formula; system; functional; remark; highest harmonic wavenumber of H [cm-1]; Bader charge of H [e]
H interstitial in amorphous In-Ga-Zn-O (In:Ga:Zn = 5:1:3); q = -1, d(H–In) = 2.00, 2.05, 2.29 Å, shortest d(H–O) = 2.45 Å; r2SCAN; "a learned potential made the glass; this method's wavenumbers just missed their lab check"; 1064; -0.47
single H substituting for one O in amorphous In–Zn oxide of composition In:Zn = 1:1; charge +1, with H bonded to Zn at 1.86 Å, In at 1.91 Å, Zn at 1.98 Å, and 2.81 Å from the nearest O; r2SCAN; "a learned potential made the glass; this method's wavenumbers just missed their lab check"; 1224; -0.45
H interstitial in amorphous In-Ga-Zn-O (In:Ga:Zn = 3:1:1); charge state -1, H bonded to In (1.73 Å), closest O 2.46 Å away from H; r2SCAN; "a learned potential made the glass; this method's wavenumbers just missed their lab check"; 1791; -0.38
H at an interstitial site in low-density amorphous InGaZnO4, ρ = 4.75 g cm⁻³; charge state -1, H bonded to In (1.73 Å), closest O 3.16 Å away from H; r2SCAN; "a learned potential made the glass; this method's wavenumbers just missed their lab check"; 1770; -0.35
an O vacancy holding one H in amorphous In-Ga oxide (In:Ga = 1:2); charge -1, with H bonded to Ga at 1.63 Å, Ga at 1.84 Å, and 2.43 Å from the nearest O; r2SCAN; "a learned potential made the glass; this method's wavenumbers just missed their lab check"; 1734; -0.49
interstitial H in amorphous In-Ga-Zn oxide (In:Ga:Zn = 2:3:1); charge -1, with H bonded to Ga at 1.54 Å, Ga at 1.92 Å, and 2.38 Å from the nearest O; r2SCAN; "a learned potential made the glass; this method's wavenumbers just missed their lab check"; 2074; -0.40
hydrogen-occupied oxygen vacancy (one H) in amorphous Ga2O3; charge state -1, H bonded to two Ga atoms (1.62 and 1.70 Å), closest O 2.36 Å away from H; r2SCAN; "a learned potential made the glass; this method's wavenumbers just missed their lab check"; 1938; -0.48
single H substituting for one O in amorphous Ga–Zn oxide of composition Ga:Zn = 1:5; charge state -1, H bonded to two Zn atoms (1.69 and 1.88 Å), closest O 2.58 Å away from H; r2SCAN; "a learned potential made the glass; this method's wavenumbers just missed their lab check"; 1324; -0.46